Task: estimate the r2SCAN result for the (103) surface of RuB in I41md.
Answer: γ_surf 2.66 J m⁻²

Q: What does r²SCAN+rVV10 give for spinel MgO4Rh2(111) surface in Fd-3m?
A: The γ_surf is 2.19 J m⁻².

Task: estimate the r2SCAN result for Ca7O12Pd3(010) surface in C2 (remark: may be polar).
Answer: γ_surf 1.15 J m⁻²

Q: What does r2SCAN give for Fe3Gd2Ni7(131) surface in Cmmm?
A: The γ_surf is 2.04 J m⁻².